Simulation summary

| formula | space group | system | theory | Nd↑ − Nd↓ in the atom's PAW sphere [electrons] |
|---|---|---|---|---|
| rutile TiO2 | P42/mnm, No. 136 | vacancy–aluminum defect pair (V_O–Al_Ti), charge +2, spin 1/2, about C1 symmetry, nucleus: Ti with 6 O at 1.86 to 2.08 Å, 4.31 Å from the atom with the most spin | HSE06 hybrid DFT | 0.001 |